{"formula": "In3Se2S", "case": "2D slab", "xc": "optB86b-vdW", "calculated bandgap energy [eV]": 1.53}
{"formula": "ordered Mg0.4Zn0.6O", "sg": "Imm2", "xc": "HSE06@PBE", "calculated bandgap energy [eV]": 3.21, "expt.": "Mg0.4Zn0.6O (alloy, wurtzite, P63mc): optical gap 4.35 eV (film, 298 K, direct-gap plot, excitonic edge, barrier layer, optical transmittance)"}
{"formula": "pyrochroite H2MnO2", "xc": "PBE+D2", "remark": "not the ground state", "calculated bandgap energy [eV]": 0.56}
{"formula": "SiGeN2F2", "sg": "Cmmm", "case": "at 3 GPa", "xc": "DFT-LDA", "calculated bandgap energy [eV]": 1.27}